Simulation summary

formula, space group, case, functional, lowest optical phonon at the zone centre (negative if imaginary) [cm⁻¹]
WMo₂C₃, "P-6m2, No. 187", at 3 GPa, DFT-r2SCAN, 169.2